Simulation summary

Crystal	Symmetry	Method	Remark	Result
tetragonal Sc₃Ni₂Zn	P4/mmm	PET-OMat-S (machine-learned potential)	-	cell volume per atom 17 Å³ per atom
trigonal ordered In₀.₇₅Al₀.₂₅As₀.₅Sb₀.₅	P3m1	PBEsol	without LO-TO splitting	highest-frequency Γ mode without LO–TO splitting 327 cm⁻¹